Calculated properties

According to DFT (LDA), BiNb2SbS4 (space group P-3m1) (+1% biaxial strain in the (0001) plane) (remark: doubtful) has a DOS within ~0.2 eV of EF of 0.234 states/eV per atom.
According to DFT-PBE, rhombohedral NiCoLa2 (space group R3m) (under an applied pressure of 6 GPa) has a DOS within ~0.2 eV of EF of 1.234 states/eV per atom.
At the DFT-PBEsol level, cubic Mg3Lu (space group Pm-3m) shows a DOS within ~0.2 eV of EF of 0.780 states/eV per atom, a mean Fermi velocity ⟨vF⟩ of 5.193 10⁵ m/s, a Voigt–Reuss–Hill shear modulus of 15.77 GPa, a modulus of elasticity (Hill average) of 42.13 GPa, a stiffness matrix element C11 of 45.99 GPa and a stiffness matrix element C12 of 41.22 GPa.
According to MS2, trigonal HgCdAsCl (space group P3m1) (under an applied pressure of 0.5 GPa) has a DOS within ~0.2 eV of EF of 0.139 states/eV per atom.
At the SCAN level, rhombohedral Ga2TeS (space group R-3m) shows a DOS within ~0.2 eV of EF of 0.434 states/eV per atom and a mean Fermi velocity ⟨vF⟩ of 8.338 10⁵ m/s.
According to RPBE, orthorhombic CuCoC2 (space group Amm2) has a DOS within ~0.2 eV of EF of 0.682 states/eV per atom, a mean Fermi velocity ⟨vF⟩ of 2.090 10⁵ m/s, a spin polarisation in the vicinity of the Fermi level of -25.51 % and a largest atomic spin magnetic moment of 1.233 μB.
At the DFT (LDA) level, AlCu (space group R-3m) (+0.5% biaxial strain in the (10-10) plane) shows a DOS within ~0.2 eV of EF of 0.317 states/eV per atom.
According to DFT (LDA), orthorhombic SnZn3Pt3Sb (space group Pmm2) (biaxially strained by +1.5% in the (100) plane, cell otherwise fixed) has a DOS within ~0.2 eV of EF of 0.307 states/eV per atom.
At the PW91 level, hexagonal CuTi (space group P-6m2) (under an applied pressure of 7.5 GPa) shows a DOS within ~0.2 eV of EF of 0.969 states/eV per atom and a mean Fermi velocity ⟨vF⟩ of 3.139 10⁵ m/s.
According to DFT-PBEsol, tetragonal Ga2PtLu (space group P4/mmm) has a DOS within ~0.2 eV of EF of 0.482 states/eV per atom and a mean Fermi velocity ⟨vF⟩ of 7.262 10⁵ m/s.
According to DFT-r2SCAN, tetragonal NbTi3N4 (space group P4/mmm) (+2.4% uniaxial strain parallel to [110]) has a DOS within ~0.2 eV of EF of 0.433 states/eV per atom and a longitudinal stress in uniaxial tension (+) or compression (−) of 12.19 GPa.
According to PW91, ScNbMo2Fe2 (space group Imm2) (-1% uniaxial strain along [010]) has a DOS within ~0.2 eV of EF of 1.146 states/eV per atom, an E_strained − E_unstrained of 1.164 meV per atom and a longitudinal stress in uniaxial tension (+) or compression (−) of -2.239 GPa.
According to DFT-PBEsol, orthorhombic Ni6MnV (space group Pmm2) (shear strain of +1.5% between the [010] and [100] directions) has a DOS within ~0.2 eV of EF of 0.856 states/eV per atom, a spin polarisation in the vicinity of the Fermi level of 6.49 %, a largest atomic spin magnetic moment of 2.865 μB, an E_strained − E_unstrained of 0.540 meV per atom and a shear stress τ of 1.067 GPa.
At the DFT-PBEsol level, trigonal CdHgOSe (space group P3m1) shows a DOS within ~0.2 eV of EF of 0.200 states/eV per atom and a mean Fermi velocity ⟨vF⟩ of 2.402 10⁵ m/s.
According to LAK, tetragonal InAg6Si (space group P4/mmm) has a DOS within ~0.2 eV of EF of 0.269 states/eV per atom.
At the GFN1-xTB (tight binding) level, orthorhombic AlB3P4 (space group Imm2) shows a DOS within ~0.2 eV of EF of 0.138 states/eV per atom.
At the revTPSS level, tetragonal Ga2AgHf (space group P4/mmm) shows a DOS within ~0.2 eV of EF of 0.320 states/eV per atom and a mean Fermi velocity ⟨vF⟩ of 7.217 10⁵ m/s.
At the DFT-PBEsol level, monoclinic HfZrGe2Si2 (space group C2) shows a DOS within ~0.2 eV of EF of 0.312 states/eV per atom.
At the PW91 level, trigonal Al2NP (space group P-3m1) shows a DOS within ~0.2 eV of EF of 0.207 states/eV per atom.
At the DFT-r2SCAN level, monoclinic IrTi3Si4 (space group Pm) ((001)-plane biaxial strain: -0.8%) shows a DOS within ~0.2 eV of EF of 0.502 states/eV per atom, an E_strained − E_unstrained of 1.565 meV per atom and an average in-plane normal stress (+ tensile, − compressive) of -2.011 GPa.
According to LAK, monoclinic PtSnTe4 (space group P2/m) (-1.2% uniaxial strain parallel to [010]) has a DOS within ~0.2 eV of EF of 0.305 states/eV per atom.
At the DFT-PBEsol level, tetragonal Pb3Na (space group P4/mmm) ((110)-plane biaxial strain: -1.5%) (remark: doubtful) shows a DOS within ~0.2 eV of EF of 0.509 states/eV per atom, a mean Fermi velocity ⟨vF⟩ of 5.486 10⁵ m/s and an E_strained − E_unstrained of 1.761 meV per atom.
At the MS2 level, hexagonal GaInPt4 (space group P-6m2) shows a DOS within ~0.2 eV of EF of 0.291 states/eV per atom.
At the DFT-PBEsol level, HfOsSi (space group P-62m) (+2.4% uniaxial strain along [11-20], other dimensions held) (remark: doubtful: the average over energy may be far from the value at the Fermi level itself, and can even change the other way) shows a DOS within ~0.2 eV of EF of 0.444 states/eV per atom.
At the PW91 level, trigonal ZnCd2MnO4 (space group P3m1) shows a DOS within ~0.2 eV of EF of 0.087 states/eV per atom, a spin polarisation in the vicinity of the Fermi level of 57.67 % and a largest atomic spin magnetic moment of 4.152 μB.
According to DFT-PBE, hexagonal Co3Pd3GeSi2 (space group P-6) has a DOS within ~0.2 eV of EF of 0.901 states/eV per atom, a spin polarisation in the vicinity of the Fermi level of -49.42 % and a largest atomic spin magnetic moment of 0.608 μB.
At the SCAN level, orthorhombic Sn2Au3Pd3 (space group Pmm2) (in the unit cell of Pd3Cu3Sn2) shows a DOS within ~0.2 eV of EF of 0.302 states/eV per atom.
At the DFT-PBEsol level, hexagonal Fe3Mn3Ge2 (space group P-6m2) shows a DOS within ~0.2 eV of EF of 0.872 states/eV per atom, a spin polarisation in the vicinity of the Fermi level of 13.37 % and a largest atomic spin magnetic moment of 1.735 μB.
According to DFT (LDA), Cu3Au-type Ni3Mn ((001)-plane biaxial strain: -1.5%) has a DOS within ~0.2 eV of EF of 1.040 states/eV per atom, a mean Fermi velocity ⟨vF⟩ of 2.593 10⁵ m/s, a spin polarisation in the vicinity of the Fermi level of -2.47 % and a largest atomic spin magnetic moment of 3.387 μB. In experiments on unstrained Ni3Mn (Pm-3m), the ordered moment is 3.15 μB (for Mn, atomically ordered alloy, approximate value).
According to PW91, VAg3 (space group Pm-3m) (+1% uniaxial strain along [111], other dimensions held) has a DOS within ~0.2 eV of EF of 0.709 states/eV per atom, a mean Fermi velocity ⟨vF⟩ of 3.346 10⁵ m/s, a spin polarisation in the vicinity of the Fermi level of 33.78 % and a largest atomic spin magnetic moment of 2.628 μB.
At the DFT-PBEsol level, cubic Ni3Pd (space group Fm-3m) shows a DOS within ~0.2 eV of EF of 1.607 states/eV per atom, a mean Fermi velocity ⟨vF⟩ of 2.378 10⁵ m/s, a spin polarisation in the vicinity of the Fermi level of -59.64 % and a largest atomic spin magnetic moment of 0.642 μB.
According to DFT-PBE, PtNiGeSi (space group Pmn21) (+3% uniaxial strain along [010]) has a DOS within ~0.2 eV of EF of 0.268 states/eV per atom.